ordered CdIn3SnAs0.5P4.5(510) surface in #5 by r²SCAN+rVV10 => γ_surf 0.8 J/m^2
CsBaSb(102) surface in #129 by r2SCAN => γ_surf 0.3 J/m^2
ordered K1.5Na0.5MgSiO4(101) surface in #29 by r²SCAN+rVV10 => γ_surf 0.9 J/m^2
ordered BeGe0.5Si0.5N2(110) surface in #121 by r2SCAN (remark: may be polar) => γ_surf 3.1 J/m^2
S in P3221, (10-10) surface by r²SCAN+rVV10 => γ_surf 0.2 J/m^2
TaW2GeSi5 in I4mm, (110) surface by r2SCAN => γ_surf 2.2 J/m^2
Os4AlSi3(211) surface in #229 by PBEsol => γ_surf 2.6 J/m^2
zinc-blende ZnS(110) surface in #216 by r2SCAN => γ_surf 0.6 J/m^2
CsBa2Ir(001) surface in #63 by r²SCAN+rVV10 => γ_surf 0.2 J/m^2
FeSi3(001) surface in #11, no spin by r2SCAN => γ_surf 1.4 J/m^2
CsCl-type PdIn(211) surface by PBEsol => γ_surf 1.1 J/m^2
Al9Sb7Te3(010) surface in #8 by r²SCAN+rVV10 => γ_surf 0.6 J/m^2
Cu2HgSiTe2S2(100) surface in #5 by r2SCAN (remark: may be polar) => γ_surf 0.8 J/m^2
CaY4ReIr2AlH24(10-14) surface in #160 by r2SCAN (remark: may be polar) => γ_surf 1.0 J/m^2
CoZn(110) surface in #20 by r2SCAN => γ_surf 1.7 J/m^2
Sr2AlRhO6 in P63/mmc, (11-20) surface by r2SCAN => γ_surf 1.1 J/m^2
cubic Mg3As2(110) surface in #206 by r²SCAN+rVV10 => γ_surf 0.8 J/m^2
Na2Sn2S3(211) surface in #199 by r²SCAN+rVV10 => γ_surf 0.4 J/m^2
MnNiSn in Cmcm, (130) surface by r2SCAN => γ_surf 1.2 J/m^2
TaWSi4(001) surface in #123 by r2SCAN => γ_surf 2.4 J/m^2
Mg6Pd3Sn(001) surface in #65 by r2SCAN => γ_surf 0.9 J/m^2
CuB3P2S2 in P-4m2, (001) surface by r2SCAN (remark: may be polar) => γ_surf 1.4 J/m^2
YZnAl(0001) surface in #194 by r2SCAN => γ_surf 1.3 J/m^2
Na2BaW2O8(0001) surface in #148 by r2SCAN => γ_surf 0.4 J/m^2
ErNiZnSi2 in Cmmm, (151) surface, no spin by r2SCAN => γ_surf 1.3 J/m^2
Hf8O15(011) surface in #44 by r2SCAN (remark: may be polar) => γ_surf 1.2 J/m^2
LaNdRhIrO6 in R3, (01-15) surface by r2SCAN (remark: may be polar) => γ_surf 1.5 J/m^2
Li3Pd2Be13 in P-6m2, (0001) surface by PBEsol => γ_surf 2.0 J/m^2
TlSn2Br5(101) surface in #140 by r2SCAN => γ_surf 0.1 J/m^2
LiGeNbO5(10-1) surface in #14 by r²SCAN+rVV10 (remark: may be polar) => γ_surf 1.7 J/m^2
Ca2Mg2Cu6Zn9 in R-3m, (11-23) surface by r2SCAN => γ_surf 1.1 J/m^2
HgCdZn2S4 in I-42m, (103) surface by r2SCAN => γ_surf 0.6 J/m^2